lanthanum iodide (LaI3) in Cmcm, no. 63, free-standing 2D crystal, 3 layers by HISS => ionization potential 6.9 eV
lithium thallium selenide LiTlSe2 in I-42d, no. 122, (110) surface plane, 10.5 Å film by sX-LDA => ionization potential 6.5 eV
Al2 As4 In3 Sb1 in Imm2, no. 44, (010) surface plane, 8.5 Å film by DFT-HSE06 => ionization potential 5.1 eV
NaMnSi2O6 clinopyroxene, (110) surface plane, 12.6 Å film by BLYP => ionization potential 5.0 eV
Mo5 Se8 Te2, neutral Te vacancy defect (site 2 of 2) in a sheet, 30-atom cell by WC (remark: doubtful) => ionization potential 5.2 eV
Mo4 S4 Se6 W1, free-standing 2D crystal by WC (remark: doubtful) => ionization potential 5.7 eV
FrTlCl3, (110) film, about 8 Å thick, with I for the outermost Cl by DFT-HSE06 => ionization potential 5.9 eV
W4SnS10 in Cm, sheet, 1 layer by HISS => ionization potential 5.9 eV
InBNP in Cm, (010) surface, 6.0 Å film by DFT-r2SCAN => ionization potential 5.0 eV
palladium zinc oxide Pd3Zn2O8 in C2/m, no. 12, (110) surface plane, 10.0 Å film by DFT-PBEsol => ionization potential 6.3 eV
gallium aluminum nitride Ga2Al3N5 in I4/mmm, no. 139, (110) surface plane, 8.2 Å film by DFT-HSE06 => ionization potential 5.1 eV
beryllium mercury sulfide BeHgS2 in R3m, no. 160, (11-20) surface plane, 5.6 Å film by DFT-PBEsol => ionization potential 6.0 eV
Ag2 Ge1 Mg1 Se4 in I-4, no. 82, (100) surface plane, 8.9 Å film by DFT-PBEsol => ionization potential 5.8 eV
cadmium mercury oxide Cd4HgO5 in C2/m, no. 12, (100) surface plane, 4.8 Å film by optPBE-vdW => ionization potential 4.8 eV
B2 N1 P1 in P-4m2, no. 115, (100) surface plane, 13.0 Å film by DFT-PBEsol => ionization potential 4.9 eV
Na6 O1 Te2 in P-3m1, no. 164, (10-10) surface plane, 5.9 Å film by HSE12s => ionization potential 4.9 eV
As1 Bi1 K6 in P-6m2, no. 187, (11-20) surface plane, 14.9 Å film by DFT-HSE06 => ionization potential 2.7 eV
calcium tin telluride CaSn2Te3 in P-3m1, no. 164, (10-10) surface plane, 3.9 Å film by WC => ionization potential 4.6 eV
Al2BPAs2 in P3m1, (11-20) surface, 3.7 Å film by DFT-PBEsol => ionization potential 5.0 eV
rubidium lithium cobalt chloride Rb2LiCoCl6 in P-3m1, no. 164, (11-20) surface plane, 10.3 Å film by r2SCAN+rVV10 => ionization potential 6.5 eV
Sc2PBi in P63/mmc, (11-20) surface, 3.8 Å film by HSEsol+SOC (remark: doubtful: this k-mesh is coarse for a metal) => ionization potential 5.7 eV
As4 Ga5 Sb1 in I-4, no. 82, (100) surface plane, 18.2 Å film by DFT-r2SCAN => ionization potential 4.8 eV
As1 Br6 K1 Li2 in R-3, no. 148, (10-10) surface plane, 7.7 Å film by DFT-HSE06 => ionization potential 7.0 eV
indium gallium aluminum phosphide InGaAl3P5 in Imm2, no. 44, (010) surface plane, 7.8 Å film by optB88-vdW => ionization potential 5.6 eV